Computed values

PBEsol (partly with r2SCAN force constants) + T-matrix and Boltzmann transport predicts that a substitutional Cd impurity at the Si site in β-SiC (N_defect = 1e20 cm^-3, charge state -2, free-carrier scattering omitted) (remark: the same calculation in r2SCAN missed its lab check on dopants that give free carriers; the defect's scattering is probably a little low; from a small supercell, whose images affect the defect strongly) has a mean phonon-defect scattering rate at 2 THz (force-constant perturbation only) of 0.068 ns⁻¹, a mean phonon-defect scattering rate at 3 THz (force-constant perturbation only) of 0.36 ns⁻¹, a mean phonon-defect scattering rate at 4 THz (force-constant perturbation only) of 1.6 ns⁻¹, a mean phonon-defect scattering rate at 6 THz (force-constant perturbation only) of 35 ns⁻¹, a mean phonon-defect scattering rate at 8 THz (force-constant perturbation only) of 130 ns⁻¹ and a mean phonon-defect scattering rate at 12 THz (force-constant perturbation only) of 75 ns⁻¹.